Computed values

| Crystal | Case | Method | Remark | Transition-state energy (relative to the separated reactants) [eV] | Reaction energy (from the separated reactants to the adsorbed products) [eV] | Reaction energy (from the separated reactants to the separated products) [eV] | Desorption energy of the gaseous product [eV] |
|---|---|---|---|---|---|---|---|
| amorphous HfO2 with 6.7 OH per nm², carrying the product of Ru(tmm)(CO)3 → Ru(tmm)(CO)2* + CO | reaction Ru(tmm)(CO)2* + H2 → Ru(tmm)(CO)2(H2) (which leaves the surface), slab cell with a surface area of 1.19 nm² | HSE06-D3(BJ)//r2SCAN+rVV10 | not checked against measurements; one patch of a glass that a learned potential made; the reference surface relaxed to a lower form | 0.50 | -0.21 | 0.61 | 0.83 |